According to rev-vdW-DF2//r2SCAN+rVV10, the reaction Ru(acac)2(CO)2 → Ru(acac)2(CO)* + CO (Ru(acac)2(CO)2 = bis(acetylacetonato)dicarbonylruthenium) at a full inhibitor layer of acetic acid (bound by AcOH + OH* → C2H3O2* + H2O; 3.4 per nm²), less one molecule per cell, on amorphous SiO2 with 4.1 OH per 100 Å² of surface (lateral cell area: 1.45 nm²) (remark: not checked against measurements; one patch of a glass that a learned potential made; the slab has a lower form) has an ETS − E(separated reactants) of 1.35 eV, an energy barrier with respect to the adsorbed state of 2.26 eV, a change in transition-state energy due to the inhibitor (inhibited − uninhibited, most favorable site on each) of 0.44 eV, a ΔE, separated reactants → adsorbed products of 0.75 eV and an overall reaction energy, separated reactants to separated products of 0.97 eV.
At the optB88-vdW//r2SCAN+rVV10 level, the reaction Hf(NMe2)4 → C8H23HfN4* + H* (by C-H scission; Hf(NMe2)4 = tetrakis(dimethylamido)hafnium) at a full inhibitor layer of 1-hexyne (bound by BuCCH → C6H9* + ½ H2; 6.3 per nm²) on clean (0001) facet of Ru (lateral cell area: 1.57 nm²) (remark: not checked against measurements; a surface atom is drawn up, over an unknown barrier; from a constrained structure, not a true saddle) shows an ETS − E(separated reactants) of 5.53 eV, an energy barrier with respect to the adsorbed state of 6.34 eV and a change in transition-state energy due to the inhibitor (inhibited − uninhibited, most favorable site on each) of 8.26 eV.
At the r2SCAN+rVV10 level, the reaction Hf(OtBu)4 → Hf(OtBu)3* + OtBu* (Hf(OtBu)4 = tetrakis(tert-butoxo)hafnium) at a full inhibitor layer of butanethiol (bound by BuSH → C4H9* + S* + ½ H2; 2.7 per nm²) on clean (110) facet of W (lateral cell area: 1.48 nm²) (remark: not checked against measurements; the inhibitors move aside, over an unknown barrier) shows an ETS − E(separated reactants) of 2.41 eV, an energy barrier with respect to the adsorbed state of 3.35 eV, a change in transition-state energy due to the inhibitor (inhibited − uninhibited, most favorable site on each) of 5.32 eV and a ΔE, separated reactants → adsorbed products of 1.44 eV.